Simulation summary

Substitutional Y on the Al site at the 1/2⟨110⟩ 60° dislocation in aluminum in Fm-3m (b = 1/2⟨110⟩, ξ ∥ ⟨110⟩, (111) glide plane, defect repeated periodically every 8.5 Å along the line) was studied in DFT (PBEsol), where its distance between Y and its closest neighboring atom at the core equals 2.92 Å, its net charge of Y at the dislocation core from Löwdin population analysis equals 0.11 e, its lowest-energy site to core center distance equals 1.3 Å and its percentage excess in Voronoi volume at its preferred site in the pristine core equals 7.1 %.